Computed values

At the r2SCAN level, Mg12AgIn3 (P4/mmm) shows a free-carrier plasma energy without interband screening of 6.49 eV, a lowest principal unscreened plasma frequency of 5.69 eV, a ħω of the lowest plasmon of 11.16 eV, a −Re(ε)/Im(ε) at a wavelength of 633 nm of 2.1, a solar absorptance αs (opaque) of 15 % and a light transmittance τv of a 10 nm layer of 22 %.
According to r2SCAN, tetragonal IrCaPN (P4/nmm) has a free-carrier plasma energy without interband screening of 3.16 eV, a lowest principal unscreened plasma frequency of 2.28 eV, a ħω of the lowest plasmon of 1.05 eV, an interband absorption edge of 1.24 eV, a transparency window width above the plasmon energy of 0.19 eV and a solar absorptance αs (opaque) of 69 %.
At the r2SCAN level, tetragonal Ba₂Pd₄ZnSb₃ (barium palladium zinc antimonide) (P-4m2) shows a free-carrier plasma energy without interband screening of 3.90 eV, a lowest principal unscreened plasma frequency of 2.78 eV, a ħω of the lowest plasmon of 11.91 eV, a −Re(ε)/Im(ε) at a wavelength of 633 nm of 0.60, a solar absorptance αs (opaque) of 45 % and a light transmittance τv of a 10 nm layer of 52 %.
According to r2SCAN, orthorhombic Ca₃Ge₅ (calcium germanide) (Cmcm) has a free-carrier plasma energy without interband screening of 3.11 eV, a lowest principal unscreened plasma frequency of 2.65 eV, a ħω of the lowest plasmon of 14.28 eV, a solar absorptance αs (opaque) of 48 %, a light transmittance τv of a 10 nm layer of 22 % and a bandwidth of hyperbolic dispersion of 0.00 eV.
According to r2SCAN, cubic Mg-Rh-Ir-Zn compound MgRhIrZn (F-43m) has a free-carrier plasma energy without interband screening of 7.30 eV, a ħω of the lowest plasmon of 16.30 eV, a −Re(ε)/Im(ε) at a wavelength of 633 nm of 0.55, a solar absorptance αs (opaque) of 31 %, a light transmittance τv of a 10 nm layer of 39 % and a mean interband ε″ (800–2500 nm) of 16.
At the r²SCAN+rVV10 level, tetragonal BaPd₂SnSe₄ (barium palladium tin selenide) (I-42m) shows a free-carrier plasma energy without interband screening of 1.80 eV, a lowest principal unscreened plasma frequency of 1.18 eV, a ħω of the lowest plasmon of 13.96 eV, a solar absorptance αs (opaque) of 65 %, a light transmittance τv of a 10 nm layer of 50 % and a bandwidth of hyperbolic dispersion of 0.00 eV.
At the r2SCAN level, W7Mo (Im-3m) shows a free-carrier plasma energy without interband screening of 7.44 eV, a ħω of the lowest plasmon of 15.72 eV, a solar absorptance αs (opaque) of 38 %, a light transmittance τv of a 10 nm layer of 17 % and a mean interband ε″ (800–2500 nm) of 21.
According to r2SCAN, hexagonal Y₃RuIn₃Ge₂ (yttrium ruthenium indium germanide) (P-62m) has a free-carrier plasma energy without interband screening of 2.06 eV, a lowest principal unscreened plasma frequency of 1.86 eV, a ħω of the lowest plasmon of 13.92 eV, a solar absorptance αs (opaque) of 50 %, a light transmittance τv of a 10 nm layer of 22 % and a bandwidth of hyperbolic dispersion of 0.00 eV.
According to r2SCAN, cubic Sc-Pt-Cu-Al compound ScPtCuAl (F-43m) has a free-carrier plasma energy without interband screening of 5.26 eV, a ħω of the lowest plasmon of 15.04 eV, a −Re(ε)/Im(ε) at a wavelength of 633 nm of 0.84, a solar absorptance αs (opaque) of 41 %, a light transmittance τv of a 10 nm layer of 47 % and a mean interband ε″ (800–2500 nm) of 26.
According to r²SCAN+rVV10, orthorhombic RbLuCuTe₃ (rubidium lutetium copper telluride) (Cmcm) has a free-carrier plasma energy without interband screening of 2.12 eV, a lowest principal unscreened plasma frequency of 0.58 eV, a ħω of the lowest plasmon of 12.95 eV, a solar absorptance αs (opaque) of 71 %, a light transmittance τv of a 10 nm layer of 84 % and a bandwidth of hyperbolic dispersion of 0.61 eV.
At the r2SCAN level, tetragonal Ni₇InP₂ (nickel indium phosphide) (I4/mmm) shows a free-carrier plasma energy without interband screening of 4.07 eV, a lowest principal unscreened plasma frequency of 3.96 eV, a ħω of the lowest plasmon of 18.60 eV, a −Re(ε)/Im(ε) at a wavelength of 633 nm of 0.34, a solar absorptance αs (opaque) of 38 % and a light transmittance τv of a 10 nm layer of 27 %.
According to r2SCAN, orthorhombic Ti-Ir compound Ti₂Ir (Cmcm) has a free-carrier plasma energy without interband screening of 3.51 eV, a lowest principal unscreened plasma frequency of 2.59 eV, a ħω of the lowest plasmon of 13.85 eV, a solar absorptance αs (opaque) of 41 %, a light transmittance τv of a 10 nm layer of 17 % and a bandwidth of hyperbolic dispersion of 0.00 eV.
At the r2SCAN level, tetragonal Ti-Mn compound Ti₄Mn (I4/m) shows a free-carrier plasma energy without interband screening of 3.27 eV, a lowest principal unscreened plasma frequency of 2.80 eV, a ħω of the lowest plasmon of 9.47 eV, a solar absorptance αs (opaque) of 43 %, a light transmittance τv of a 10 nm layer of 17 % and a bandwidth of hyperbolic dispersion of 0.00 eV.
At the r2SCAN level, orthorhombic Pt-Au compound Pt₅Au₃ (Pmmm) shows a free-carrier plasma energy without interband screening of 5.97 eV, a lowest principal unscreened plasma frequency of 5.28 eV, a −Re(ε)/Im(ε) at a wavelength of 633 nm of 0.85, a solar absorptance αs (opaque) of 26 %, a light transmittance τv of a 10 nm layer of 24 % and a bandwidth of hyperbolic dispersion of 0.00 eV.
At the r2SCAN level, cubic Ag₇Ge (silver germanide) (Fm-3m) shows a free-carrier plasma energy without interband screening of 6.69 eV, a −Re(ε)/Im(ε) at a wavelength of 633 nm of 2.2, a solar absorptance αs (opaque) of 19 %, a light transmittance τv of a 10 nm layer of 35 % and a mean interband ε″ (800–2500 nm) of 50.
At the r2SCAN level, hexagonal Co-Ir compound CoIr₃ (P-6m2) shows a free-carrier plasma energy without interband screening of 6.01 eV, a lowest principal unscreened plasma frequency of 3.42 eV, a −Re(ε)/Im(ε) at a wavelength of 633 nm of 0.38, a solar absorptance αs (opaque) of 27 %, a light transmittance τv of a 10 nm layer of 11 % and a bandwidth of hyperbolic dispersion of 0.00 eV.
According to r2SCAN, tetragonal Ru₂GaGe (ruthenium gallium germanide) (P4/mmm) has a free-carrier plasma energy without interband screening of 6.89 eV, a lowest principal unscreened plasma frequency of 6.83 eV, a ħω of the lowest plasmon of 20.89 eV, a solar absorptance αs (opaque) of 41 %, a light transmittance τv of a 10 nm layer of 29 % and a bandwidth of hyperbolic dispersion of 0.00 eV.
According to r2SCAN, monoclinic Y₅Se₂S₅ (C2/m) has a free-carrier plasma energy without interband screening of 2.10 eV, a lowest principal unscreened plasma frequency of 0.85 eV, a ħω of the lowest plasmon of 1.22 eV, an interband absorption edge of 1.54 eV, a transparency window width above the plasmon energy of 0.32 eV and a solar absorptance αs (opaque) of 76 %.
At the r2SCAN level, IrGa2Al6 (P-62m) shows a free-carrier plasma energy without interband screening of 6.66 eV, a lowest principal unscreened plasma frequency of 5.27 eV, a ħω of the lowest plasmon of 17.09 eV, a solar absorptance αs (opaque) of 33 %, a light transmittance τv of a 10 nm layer of 10 % and a bandwidth of hyperbolic dispersion of 0.00 eV.
According to r2SCAN, orthorhombic BaHf₂CuAs₄ (barium hafnium copper arsenide) (Cmcm) has a free-carrier plasma energy without interband screening of 2.68 eV, a lowest principal unscreened plasma frequency of 1.95 eV, a ħω of the lowest plasmon of 14.03 eV, a solar absorptance αs (opaque) of 56 %, a light transmittance τv of a 10 nm layer of 31 % and a bandwidth of hyperbolic dispersion of 0.00 eV.
At the r2SCAN level, HfNi3 (R-3m) shows a free-carrier plasma energy without interband screening of 2.27 eV, a lowest principal unscreened plasma frequency of 2.10 eV, a ħω of the lowest plasmon of 10.45 eV, a solar absorptance αs (opaque) of 41 %, a light transmittance τv of a 10 nm layer of 12 % and a bandwidth of hyperbolic dispersion of 0.00 eV.
At the r2SCAN level, hexagonal ScTh₂B₆C₃ (P6/mmm) shows a free-carrier plasma energy without interband screening of 4.34 eV, a lowest principal unscreened plasma frequency of 4.29 eV, a ħω of the lowest plasmon of 17.41 eV, a solar absorptance αs (opaque) of 49 %, a light transmittance τv of a 10 nm layer of 38 % and a bandwidth of hyperbolic dispersion of 0.00 eV.
According to r2SCAN, ErZnAl (P63/mmc) has a free-carrier plasma energy without interband screening of 4.78 eV, a lowest principal unscreened plasma frequency of 4.46 eV, a ħω of the lowest plasmon of 14.13 eV, a −Re(ε)/Im(ε) at a wavelength of 633 nm of 0.40, a solar absorptance αs (opaque) of 43 % and a light transmittance τv of a 10 nm layer of 43 %.
According to r2SCAN, hexagonal Hf-Zn-Ga compound Hf₆ZnGa₂ (P-62m) has a free-carrier plasma energy without interband screening of 4.11 eV, a lowest principal unscreened plasma frequency of 1.73 eV, a ħω of the lowest plasmon of 16.60 eV, a solar absorptance αs (opaque) of 43 %, a light transmittance τv of a 10 nm layer of 21 % and a bandwidth of hyperbolic dispersion of 0.00 eV.
At the r2SCAN level, orthorhombic La-Rh-Al compound LaRh₂Al₃ (Cmcm) shows a free-carrier plasma energy without interband screening of 3.79 eV, a lowest principal unscreened plasma frequency of 3.60 eV, a ħω of the lowest plasmon of 14.70 eV, a −Re(ε)/Im(ε) at a wavelength of 633 nm of 0.34, a solar absorptance αs (opaque) of 42 % and a light transmittance τv of a 10 nm layer of 33 %.
At the r²SCAN+rVV10 level, Y2SnAs (R-3m) shows a free-carrier plasma energy without interband screening of 3.76 eV, a lowest principal unscreened plasma frequency of 1.95 eV, a ħω of the lowest plasmon of 15.26 eV, an interband absorption edge of 0.33 eV, a solar absorptance αs (opaque) of 51 % and a light transmittance τv of a 10 nm layer of 37 %.
According to r2SCAN, Ti4PdPt (P4/mmm) has a free-carrier plasma energy without interband screening of 4.74 eV, a lowest principal unscreened plasma frequency of 3.63 eV, a ħω of the lowest plasmon of 11.47 eV, a −Re(ε)/Im(ε) at a wavelength of 633 nm of 0.19, a solar absorptance αs (opaque) of 39 % and a light transmittance τv of a 10 nm layer of 19 %.
According to r2SCAN, tetragonal NiCaGeSi₂ (I4mm) has a free-carrier plasma energy without interband screening of 4.57 eV, a lowest principal unscreened plasma frequency of 3.75 eV, a ħω of the lowest plasmon of 16.37 eV, a solar absorptance αs (opaque) of 41 %, a light transmittance τv of a 10 nm layer of 21 % and a bandwidth of hyperbolic dispersion of 0.00 eV.
At the r2SCAN level, orthorhombic Hf-Co compound Hf₃Co₂ (Immm) shows a free-carrier plasma energy without interband screening of 3.74 eV, a lowest principal unscreened plasma frequency of 3.36 eV, a ħω of the lowest plasmon of 17.30 eV, a solar absorptance αs (opaque) of 39 %, a light transmittance τv of a 10 nm layer of 19 % and a bandwidth of hyperbolic dispersion of 0.00 eV.
According to r2SCAN, rhombohedral Y-Mg-Pt-Al compound YMg₂Pt₄Al (R-3m) has a free-carrier plasma energy without interband screening of 5.44 eV, a lowest principal unscreened plasma frequency of 4.49 eV, a ħω of the lowest plasmon of 15.06 eV, a −Re(ε)/Im(ε) at a wavelength of 633 nm of 0.93, a solar absorptance αs (opaque) of 30 % and a light transmittance τv of a 10 nm layer of 31 %.
At the r2SCAN level, monoclinic Pd-Cu-In compound Pd₄CuIn (C2/m) shows a free-carrier plasma energy without interband screening of 5.98 eV, a lowest principal unscreened plasma frequency of 5.62 eV, a −Re(ε)/Im(ε) at a wavelength of 633 nm of 0.50, a solar absorptance αs (opaque) of 34 %, a light transmittance τv of a 10 nm layer of 30 % and a bandwidth of hyperbolic dispersion of 0.00 eV.
At the r2SCAN level, tetragonal Pd-Cu-Ag compound Pd₄Cu₃Ag (P4/mmm) shows a free-carrier plasma energy without interband screening of 5.64 eV, a lowest principal unscreened plasma frequency of 5.31 eV, a −Re(ε)/Im(ε) at a wavelength of 633 nm of 0.42, a solar absorptance αs (opaque) of 37 %, a light transmittance τv of a 10 nm layer of 27 % and a bandwidth of hyperbolic dispersion of 0.00 eV.